Computed values

We ran r2SCAN on the nickel titanium oxide Ni2TiO4 [P4_122, no. 91] and found that its computed minimum direct energy gap is 1.23 eV.
When Ag16Cd8PtSi7O32 [P1] is calculated with r2SCAN, the volume per atom is 14 Å³/atom.
When the (010) face of niobium gallium boride Nb4GaB [Cmcm, no. 63] (slab: large) is calculated with learned potential, on a structure that it relaxed and DFT didn't, the O adsorption energy from a machine-learned potential (geometry optimized with that potential, not DFT) is -2.446 eV.
We ran r2SCAN on the (221) face of lanthanum palladium selenide LaPd3Se4 [Pm-3n, no. 223] and found that its γ_surf is 0.7 J m-2.
We ran r2SCAN on the (0001) face of lanthanum aluminum silicide La3Al4Si6 [P-3m1, no. 164] and found that its γ_surf is 0.9 J m-2.
We ran HSE06 on the gadolinium bismuth sulfide GdBiS3 [Pnma, no. 62] and found that its computed band-gap energy is 2.4 eV.
When Li3Nd2(BO3)3 [P2_1/c, no. 14] is calculated with r2SCAN, the bulk modulus is 111 GPa.
When the (11-1) surface of BaTi5O11 [P21/c] is calculated with r2SCAN, the γ_surf is 0.9 J m-2.
We ran r2SCAN on the (103) face of Mg-Pd-Al compound MgPd2Al [P4/mmm, no. 123] and found that its work function Φ is 4.2 eV.
When Y27SbN26 [Fm-3m, no. 225] is calculated with r2SCANh, the computed band-gap energy is 0.6 eV.
When the (001) face of gold scandium oxide AuSc3O6 [P-1, no. 2] (atoms: as cut) is calculated with r2SCAN, the ionisation potential from a semi-local functional is 4.44 eV and the EA (semi-local DFT) is 2.16 eV.
We ran r2SCAN on MoCu3Si8P12 [P1] and found that its formation energy is -0.2 eV per atom.
When the (112) surface of Cu3GaS4 [I-42m] is calculated with r2SCAN, the γ_surf is 0.6 J m-2.
We ran r2SCAN on the (110) face of lutetium ruthenium oxide Lu2Ru2O7 [Fd-3m, no. 227] and found that its work function Φ is 4.5 eV.
When the (100) face of Ca4As2S [I-42d, no. 122] is calculated with the study of adsorption in HSE06+D4 (starting from r2SCAN's structures) (remark: at this coverage), the H adsorption energy (HSE06+D4) is 0.52 eV.
When the lithium manganese bromide Li2MnBr6 [R-3, no. 148] is calculated with r2SCAN+rVV10, the interlayer sliding barrier is 1.32 meV Å⁻².
We ran r2SCAN+U, at the ground state's structure on the lutetium zirconium oxide Lu2Zr2O7 [C2/m, no. 12] and found that its Ce(III) 5d level depth below EC (est.) is 0.09 eV.
We ran the study of a defect (r2SCAN+rVV10, against HSE06's band edges) on the Co interstitial in stannite Cu2ZnSiTe4 and found that its formation energy of the defect with the Fermi level at mid-gap, under growth conditions that favour it is 3.05 eV and its interstitial E_f at EF = Eg/2 (elemental chemical potential) is 1.84 eV.
When the actinium platinum germanide Ac2Pt4Ge [P2_1/m, no. 11] is calculated with r2SCAN, the volume per atom is 22 Å³/atom.
When the (20-1) face of bismuth indium sulfide BiInS2 [P2_1/m, no. 11] is calculated with r2SCAN, the γ_surf is 0.4 J m-2.
We ran r2SCAN on the Li-Ag-In compound Li4Ag4In [P-3m1, no. 164] and found that its volume per atom is 16 Å³/atom.
When CdZn2S3 [Cmc21] is calculated with r2SCAN+rVV10, the formation energy is -0.9 eV per atom.
When the lanthanum boride LaB12 [Fm-3m, no. 225] is calculated with r2SCAN, the bulk modulus is 217 GPa.
When the scandium sulfide Sc3S2 [R-3m, no. 166] is calculated with r2SCAN (remark: the magnetic order is undecided), the highest magnetic moment on any atom is 0.23 μ_B, the saturation magnetic polarisation Js is 0.12 T, the abs(P(EF)) is 38 % and the magnetic energy difference ΔE = E_other − EFM (lowest-energy other order) is 5 meV per magnetic atom.